With r²SCAN, we obtain for N2 as a molecular interstitial in an amorphous InGaZnO4 matrix (charge 0, as an N2 molecule, with N bonded to no metal, and N bonded to Zn at 2.38 Å) (remark: a learned potential made the glass) a N–N bond distance of 1.096 angstrom, a highest harmonic frequency from a partial Hessian of the defect atoms only of 2366 1/cm and a mean q_Bader of that N of -0.04 e.